DFT results

- adsorbed W monomer on the p(2×2) buckled-dimer phase of clean Si(100): rev-vdW-DF2 (remark: the same calculation in r2SCAN+rVV10 missed its lab check on metal adatoms; it lies within the top layers, so is no ordinary adatom) adatom adsorption energy, E$_{ads}$ = E(slab+atom) − E(slab) − E(atom) -6.281 eV
- clean Pt(111) surface, surface Pt atom (bonded to 9 Pt, and to Mo of the adsorbate; level with the adsorbate-free surface's top heavy atom; one of 2 alike) beside the adsorbed product of the step MoO2Cl* → MoO2* + Cl* (earlier: MoO2Cl2 dissociates at its bond to Cl), coverage 0.94 per nm²: r2SCAN on r2SCAN+rVV10 geometries (remark: the program warned about the relaxation's electronic state; the product may have lower forms) ground-state q$_{Bader}$(Pt) -0.06 e, Bader charge on core-ionised Pt, counting the hole's positive charge 0.01 e, CLS_max − CLS_min for Pt 4f7/2 over like atoms (initial state) 0.08 eV
- a-Al$_{2}$O$_{3}$ with an OH site density of 7.2 sites/nm², reaction HCOOH → O2CH* + H* (by O-H scission), 1.11 nm² cell: r2SCAN+rVV10 (remark: this method missed its lab check on barriers; includes a surface proton's move; one patch of a glass that a learned potential made; the slab has a lower form) ΔE‡ (from the adsorbed state) 0.19 eV
- aqueous reaction H14F2Si10 (SMILES F[Si]1(F)[SiH]2[SiH2][SiH]3[SiH2][SiH]([SiH2]2)[SiH2][SiH]1[SiH2]3) + H2O2 → H14F2OSi10 (SMILES F[Si]1(F)O[SiH]2[SiH2][SiH]3[SiH2][SiH]([SiH2]2)[SiH2][SiH]1[SiH2]3) + H2O, undissociated molecules at 1 mol/L in pure water, no explicit solvent: r2SCAN-D4/SMD//B3LYP-D4 (remark: checked against only a few measurements) ΔG at 25 °C -509.1 kJ mol⁻¹
- CH$_{3}$NH$_{2}$* fragmentation step giving CH$_{3}$* + NH$_{2}$* on a RhAl(110) slab with an Al/Rh mixed termination: optB88-vdW//rev-vdW-DF2 (remark: not checked against measurements) reaction energy for separately adsorbed reactants and products 0.11 eV
- 4H-SiC, C-site Mg (MgC), 4H polytype, quasi-cubic (k) C site, charge +4, Mg relaxed off the site, like an interstitial beside a vacancy: hybrid DFT (HSE06) (remark: from a small supercell, whose images affect the defect strongly; rough, as an atom is too loosely held to be harmonic) Mg–C stretching force constant for the nearest C among the neighbors of Mg and of its initial site 5.2 eV/Å², Mg–Si stretching force constant for the nearest Si among the neighbors of Mg and of its initial site 9.9 eV/Å², Mg–Si stretching force constant for the 2nd to 3rd nearest Si atoms among the neighbors of Mg and of its initial site 7.5 eV/Å², longitudinal spring constant between magnesium and its 4th nearest silicon atom among the neighbors of its relaxed and initial positions 1.8 eV/Å²
- gaseous MnBr, name: manganese monobromide: binary-encounter-Bethe (BEB) theory on Hartree-Fock orbitals with an ωB97M-V threshold (remark: not checked against measurements; Hartree-Fock's electronic state may differ from DFT's) electron-impact total ionization cross section (TICS) at 8 eV 0.0362 Å², electron-impact total ionization cross section (TICS) at 10 eV 0.415 Å², electron-impact total ionization cross section (TICS) at 12 eV 1.24 Å², electron-impact total ionization cross section (TICS) at 15 eV 2.84 Å², electron-impact total ionization cross section (TICS) at 20 eV 4.79 Å², electron-impact total ionization cross section (TICS) at 30 eV 6.91 Å²
- amorphous Ga2O3, O atom (bonded to 3 Ga; to 2 Ga without the defect; 3.66 Å from the defect) at interstitial H (charge -1; as a hydroxyl; nearest metals Ga at 2.6 Å, Ga at 2.6 Å, Ga at 2.8 Å, Ga at 2.9 Å and Ga at 3.1 Å): LAK on r2SCAN geometries (remark: such values missed their lab check; a learned potential made the glass; metals trap two of the electrons, and in HSE06 such forms are almost never as stable as charge +1; includes a lasting rearrangement of the glass) C_Q(¹⁷O) 4.51 MHz
- (3 NH$_{2}$ + 1 NH$_{3}$) per 4 top Al atoms on AlN(0001), reaction Ru(acac)2(CO)2 → Ru(acac)2(CO)* + CO (Ru(acac)2(CO)2 = bis(acetylacetonato)dicarbonylruthenium), 1.00 nm² cell, gas at 10 Pa: transition-state theory on optB88-vdW//r2SCAN+rVV10 (remark: r2SCAN+rVV10 missed its lab check on sticking probabilities; crowded by its periodic images; the polar slab has an unscreened field; with estimated vibrations) log10 of the forward rate constant from the adsorbed state (s⁻¹) at 250 °C -8.5
- amorphous InGaZnO$_{4}$ with a low mass density of 5.53 g cm⁻³, Zn atom (bonded to 3 O and 1 H; to 4 O without the defect; 1.55 Å from the defect) at an O vacancy holding one H (charge +1; as H on metal; the missing O was bonded to 1 In and 2 Zn; nearest metals Zn at 1.5 Å, Zn at 1.6 Å, In at 2.5 Å, Ga at 2.9 Å and Zn at 3.4 Å): DFT (r2SCAN) (remark: such values missed their lab check; a learned potential made the glass) electric quadrupole interaction constant C_Q(⁶⁷Zn) -27.3 MHz, electric field gradient asymmetry parameter 0.63
- Ru (P6$_{3}$/mmc), Ta substitutional (TaRu): PBEsol + defect scattering theory average residual resistivity per at.% over crystal directions, dilute limit 2.80 μΩ cm per at.%
- polar orthorhombic (Pca21) ZrO$_{2}$ with Gd on 18.8% of the cation sites and compensating vacancies on 4.69% of the O sites, stress-free, one quasi-random Zr26Gd6O61 cell: r2SCAN+rVV10 (remark: not checked against measurements; the polar phase is strongly distorted; a more distorted form of the stress-free polar phase is lower) mean high-frequency relative permittivity 4.85